When Sr2Pd4Sb3As [P-4m2] is calculated with r2SCAN, the real permittivity ε′ at 633 nm is -7.3 and the imaginary part of the dielectric function at 633 nm is 8.0.
When H6 Pd1 Sr2 [I4/mmm] is calculated with r2SCAN, the real permittivity ε′ at 633 nm is -1.0 and the imaginary part of the dielectric function at 633 nm is 0.68.